Crystal	Case	Functional	Remark	Result
[Cu(C2H2O2S)(H2O)3] in water	square pyramidal, doublet, ligand bound by 1 carboxyl O and 1 thiol S; ligand, in any protonation state: thioglycolate	B3LYP-D4/C-PCM with no outer waters	-	length of the O–H bond to the most positive H atom 0.972 Å; zero-point energy 300.3 kJ mol⁻¹; coordination number of the Cu center 5
aqueous [Ga(C2H8N2)2(H2O)2]³⁺	octahedral, singlet, ligand bound by 4 amine N; ligand, in any protonation state: ethylenediamine	B3LYP-D4/C-PCM with no outer waters	-	length of the O–H bond to the most positive H atom 0.973 Å; zero-point energy 746.3 kJ mol⁻¹; coordination number of the Ga center 6
aqueous-phase [CoF(H2O)5]2+	octahedral structure, 2S + 1 = 1	B3LYP-D4/C-PCM with no outer waters	-	length of the O–H bond to the most positive H atom 0.976 Å; zero-point energy 350.0 kJ mol⁻¹; coordination number of the Co center 6
aqueous [Co(C2O4)(OH)(H2O)3]⁻	octahedral, quartet, ligand bound by 2 carboxyl O; ligand, in any protonation state: oxalate	B3LYP-D4/C-PCM with no outer waters	-	length of the O–H bond to the most positive H atom 0.971 Å; zero-point energy 289.2 kJ mol⁻¹; coordination number of the Co center 6
aqueous [Si(C6H6O7)(OH)3]⁻	trigonal bipyramidal, singlet, ligand bound by 1 alcohol O and 1 carboxyl O, protonated at carboxyl O ×2; ligand, in any protonation state: citrate	B3LYP-D4/C-PCM with no outer waters	-	length of the O–H bond to the most positive H atom 0.976 Å; zero-point energy 461.8 kJ mol⁻¹; coordination number of the Si center 5
aqueous-phase [Co(C3H3NS)(H2O)5]2+	octahedral, quartet, ligand bound by 1 ring N; ligand, in any protonation state: thiazole	B3LYP-D4/C-PCM with no outer waters	-	length of the O–H bond to the most positive H atom 0.971 Å; zero-point energy 471.2 kJ mol⁻¹; coordination number of the Co center 6
aqueous C2HF3O2	singlet, protonated at carboxyl O; ligand, in any protonation state: trifluoroacetate	B3LYP-D4/C-PCM with no outer waters	-	length of the O–H bond to the most positive H atom 0.979 Å; zero-point energy 100.5 kJ mol⁻¹
aqueous [B(C6H5O2)(OH)2]	trigonal planar, singlet, ligand bound by 1 phenolic O, protonated at phenolic O; ligand, in any protonation state: catecholate	B3LYP-D4/C-PCM with no outer waters	-	length of the O–H bond to the most positive H atom 0.969 Å; zero-point energy 348.8 kJ mol⁻¹; coordination number of the B center 3
aqueous-phase [Sc(H3SiO4)(H2O)5]2+	octahedral, singlet, ligand bound by 1 O, protonated at O ×3; ligand, in any protonation state: silicate	B3LYP-D4/C-PCM with no outer waters	-	length of the O–H bond to the most positive H atom 0.972 Å; zero-point energy 441.0 kJ mol⁻¹; coordination number of the Sc center 6
[TiF3(OH)2]⁻(aq)	trigonal-bipyramidal geometry, singlet state	B3LYP-D4/C-PCM with no outer waters	-	length of the O–H bond to the most positive H atom 0.970 Å; zero-point energy 82.1 kJ mol⁻¹; coordination number of the Ti center 5
aqueous-phase [Pd(C2H3N3)(H2O)3]2+	square planar, singlet, ligand bound by 1 ring N, protonated at ring N; ligand, in any protonation state: 1,2,4-triazole	B3LYP-D4/C-PCM with no outer waters	-	length of the O–H bond to the most positive H atom 0.975 Å; zero-point energy 366.7 kJ mol⁻¹; coordination number of the Pd center 4
triply charged cation [V(H2O)6]³⁺ in water	triplet state, octahedral geometry	B3LYP-D4/C-PCM with no outer waters	-	length of the O–H bond to the most positive H atom 0.973 Å; zero-point energy 390.8 kJ mol⁻¹; harmonic frequency of the symmetric vanadium–ligand stretching mode 462 1/cm; coordination number of the V center 6
[NbOF2(OH)2(H2O)]⁻(aq)	six-coordinate, distorted octahedral, singlet spin state	B3LYP-D4/C-PCM with no outer waters	-	length of the O–H bond to the most positive H atom 0.970 Å; zero-point energy 144.6 kJ mol⁻¹; coordination number of the Nb center 6
aqueous-phase [Ga(C3H7NO2)(OH)(H2O)4]2+	octahedral, singlet, ligand bound by 1 carboxyl O, protonated at amine N; ligand, in any protonation state: β-alaninate	B3LYP-D4/C-PCM with no outer waters	-	length of the O–H bond to the most positive H atom 0.973 Å; zero-point energy 595.4 kJ mol⁻¹; coordination number of the Ga center 6
aqueous-phase [Ru(C2H4N4)(OH)(H2O)4]2+	octahedral, doublet, ligand bound by 1 ring N, protonated at ring N; ligand, in any protonation state: 3-amino-1,2,4-triazole	B3LYP-D4/C-PCM with no outer waters	-	length of the O–H bond to the most positive H atom 0.973 Å; zero-point energy 510.5 kJ mol⁻¹; coordination number of the Ru center 6
[AuI(H2O)] in water	linear geom., spin mult. 1	B3LYP-D4/C-PCM with no outer waters	-	length of the O–H bond to the most positive H atom 0.974 Å; zero-point energy 66.1 kJ mol⁻¹; coordination number of the Au center 2
[MoOF3(OH)(H2O)]⁻(aq)	distorted octahedral, S = 1/2	B3LYP-D4/C-PCM with no outer waters	-	length of the O–H bond to the most positive H atom 0.971 Å; zero-point energy 120.9 kJ mol⁻¹; coordination number of the Mo center 6
[Si(C2H5O2)(OH)3] in water	tetrahedral, singlet, ligand bound by 1 alcohol O, protonated at alcohol O; ligand, in any protonation state: ethylene glycol	B3LYP-D4/C-PCM with no outer waters	-	length of the O–H bond to the most positive H atom 0.969 Å; zero-point energy 313.0 kJ mol⁻¹; coordination number of the Si center 4
aqueous-phase [Cu(NH3)(H2O)4]2+	square pyramidal, doublet	B3LYP-D4/C-PCM with no outer waters	-	length of the O–H bond to the most positive H atom 0.972 Å; zero-point energy 361.2 kJ mol⁻¹; coordination number of the Cu center 5
[VF3(H2O)3]⁻(aq)	oct., spin mult. 4	B3LYP-D4/C-PCM with no outer waters	-	length of the O–H bond to the most positive H atom 0.971 Å; zero-point energy 200.4 kJ mol⁻¹; coordination number of the V center 6
aqueous-phase [Ti(NO3)(OH)(H2O)4]2+	pentagonal bipyramidal, singlet, ligand bound by 2 O; ligand, in any protonation state: nitrate	B3LYP-D4/C-PCM with no outer waters	-	length of the O–H bond to the most positive H atom 0.974 Å; zero-point energy 339.1 kJ mol⁻¹; coordination number of the Ti center 7
[Mn(HO2)(OH)(H2O)4] in water	octahedral, sextet, ligand bound by 1 O, protonated at O; ligand, in any protonation state: peroxide	B3LYP-D4/C-PCM with no outer waters	-	length of the O–H bond to the most positive H atom 0.971 Å; zero-point energy 323.6 kJ mol⁻¹; coordination number of the Mn center 6
aqueous [Ga(C5H7O2)(H2O)4]²⁺	octahedral, singlet, ligand bound by 2 carbonyl O; ligand, in any protonation state: acetylacetonate	B3LYP-D4/C-PCM with no outer waters	-	length of the O–H bond to the most positive H atom 0.973 Å; zero-point energy 559.8 kJ mol⁻¹; coordination number of the Ga center 6
aqueous [Mg(HO2)(OH)(H2O)3]	trigonal bipyramidal, singlet, ligand bound by 1 O, protonated at O; ligand, in any protonation state: peroxide	B3LYP-D4/C-PCM with no outer waters	-	length of the O–H bond to the most positive H atom 0.970 Å; zero-point energy 266.0 kJ mol⁻¹; coordination number of the Mg center 5
triply charged cation [Mn(NH3)4(H2O)2]³⁺ in water	octahedral geometry, quintet state	B3LYP-D4/C-PCM with no outer waters	-	length of the O–H bond to the most positive H atom 0.971 Å; zero-point energy 537.0 kJ mol⁻¹; coordination number of the Mn center 6
aqueous [Cu(HSO4)(H2O)5]⁺	octahedral, doublet, ligand bound by 1 sulfuryl O, protonated at sulfuryl O; ligand, in any protonation state: sulfate	B3LYP-D4/C-PCM with no outer waters	-	length of the O–H bond to the most positive H atom 0.973 Å; zero-point energy 399.5 kJ mol⁻¹; coordination number of the Cu center 6
[Cu(C2H3O2)(OH)(H2O)3] in water	square pyramidal, doublet, ligand bound by 1 carboxyl O; ligand, in any protonation state: acetate	B3LYP-D4/C-PCM with no outer waters	-	length of the O–H bond to the most positive H atom 0.971 Å; zero-point energy 356.7 kJ mol⁻¹; coordination number of the Cu center 5
[Ge(C2H3O2)(C2H4O2)(OH)3] in water	trigonal bipyramidal, singlet, ligand bound by 2 carboxyl O, protonated at carboxyl O; ligand, in any protonation state: acetate	B3LYP-D4/C-PCM with no outer waters	-	length of the O–H bond to the most positive H atom 0.971 Å; zero-point energy 407.2 kJ mol⁻¹; coordination number of the Ge center 5
[Fe(HCO3)(OH)(H2O)4]⁺ in aqueous solution	octahedral, sextet, ligand bound by 1 O, protonated at O; ligand, in any protonation state: carbonate	B3LYP-D4/C-PCM with no outer waters	-	length of the O–H bond to the most positive H atom 0.972 Å; zero-point energy 369.6 kJ mol⁻¹; coordination number of the Fe center 6
aqueous [Zr(C2H5NO2)(OH)2(H2O)4]²⁺	distorted dodecahedral, singlet, ligand bound by 2 carboxyl O, protonated at amine N; ligand, in any protonation state: glycinate	B3LYP-D4/C-PCM with no outer waters	-	length of the O–H bond to the most positive H atom 0.971 Å; zero-point energy 546.8 kJ mol⁻¹; coordination number of the Zr center 8
[GaF3(H2O)3] in water	octahedral structure, 2S + 1 = 1	B3LYP-D4/C-PCM with no outer waters	-	length of the O–H bond to the most positive H atom 0.973 Å; zero-point energy 209.2 kJ mol⁻¹; coordination number of the Ga center 6
[AlCl2(H2O)4]⁺ in aqueous solution	octahedral structure, 2S + 1 = 1	B3LYP-D4/C-PCM with no outer waters	a structure keeps a stray imaginary mode	length of the O–H bond to the most positive H atom 0.973 Å; zero-point energy 270.8 kJ mol⁻¹; coordination number of the Al center 6